DFT results

Task: estimate the PBE result for NiPtSi2 (space group #31).
Answer: a-axis lattice constant 3.523 Å, unit-cell parameter b 5.403 Å and unit cell dimension c 5.836 Å

Q: What does PBEsol give for C substituting for B in AlB2-type VB2 (space group P6/mmm) (1 in 16)?
A: The near-Fermi-level density of states (DOS, window half-width ≈ 0.4 eV) is 0.440 states/eV per atom.

Q: What does HSE06@PBE give for a slab model of the (11-20) surface of SrRbCO3F (thickness: approx. 8 Å)?
A: The CBM depth below vacuum is 1.47 eV.

Task: estimate the PBE+D3(BJ) result for MoWO4 (space group #187).
Answer: computed largest eigenvalue gap in the neighborhood of the Fermi level 0.445 eV and computed HOMO-LUMO gap 0.445 eV